When interstitial N at the coincidence interface of Si-terminated CoSi2(111) with bcc Ta(110) (one solute atom per 1.22 nm², matched at 5:8 surface cells, rotated by 24.7°, Ta strained by 0.5% and -1.5%) is calculated with r2SCAN (remark: not checked against measurements; an idealized interface, with no sites tried inside the Ta; the conductor would break within itself first), the free-surface segregation energy from its most stable form, which pushes one Co off its site into an interstice, in bulk CoSi2 (negative if bound) (solute on the CoSi2 fracture surface) is -1.48 eV.